Nb2Se3 (P6322, hexagonal) by r²SCAN -> net magnetization 0.0 Bohr magnetons per atom